a free-standing (111) film of 5 cation layers cut from polar orthorhombic (Pca21) Hf0.5Zr0.5O2, polar axis c, Hf and Zr in alternate planes, with 1 × (Cl⁻ added on the positive face and H⁺ added on the negative face) per 45 Å² cell | r2SCAN on r2SCAN+rVV10 geometries (remark: not checked against measurements; sensitive to the arrangement of H) | vacuum level difference between the polar faces (positive minus negative): 1.44 eV
gas-phase ion-pair formation e⁻ + CuH(hfac) → CuH⁺ + hfac⁻ + e⁻, hfac: hexafluoroacetylacetonato | ωB97M-V//ωB97X-D3(BJ) (remark: not checked against measurements) | thermochemical threshold at 0 K: 8.10 eV